[DFT-LDA] Hf₂CGe (space group #44): calculated band-gap energy = 0.00 eV
[DFT (PBEsol)] CdHgSTe (space group #123), on the lattice of GeHgSTe: N(E) within ~0.2 eV of EF = 0.258 states/eV per atom
[PET-MAD-S 1.6 (machine-learned potential)] NbVO₅ (space group #8), -2.4% biaxial strain in the (001) plane: energy relative to the unstrained structure = 13.46 meV atom⁻¹, mean in-plane stress (negative in compression) = -6.388 GPa
[PBE+U] LiCrGe₃O₈ (space group #7): E_f = -2.09 eV/atom